CsRaSn4 (F-43m) by r²SCAN → volume 34.4 Å³ per atom
BaIrSi (P2$_1$3) by anisotropic Eliashberg theory in PBEsol → superconducting temperature by anisotropic Eliashberg theory 6.6 K
F$_4$GeSn (C2) by rev-vdW-DF2 → calculated band gap 3.65 eV
SrPbGeS4 (Ama2) by PBEsol → formation energy -0.97 eV per atom